{"compound": "LiPrSiO4", "space_group": "I-4", "method": "r2SCAN meta-GGA", "elastic shear modulus [GPa]": 59, "Young's modulus of elasticity [GPa]": 153}
{"compound": "Pr2Ti3O9", "space_group": "C2", "method": "r2SCAN meta-GGA", "elastic shear modulus [GPa]": 91, "Young's modulus of elasticity [GPa]": 237}
{"compound": "TiVO4", "space_group": "Pca21", "method": "r2SCAN meta-GGA", "elastic shear modulus [GPa]": 94, "Young's modulus of elasticity [GPa]": 239}
{"compound": "ScRh3Ge2", "space_group": "P63/mmc", "method": "r2SCAN meta-GGA", "elastic shear modulus [GPa]": 69, "Young's modulus of elasticity [GPa]": 184}